DFT results

* Al (Fm-3m, No. 225), (100) equi-biaxial tensile straining with free Poisson relaxation perpendicular to the plane: r²SCAN biaxial modulus in the linear elastic regime 147 GPa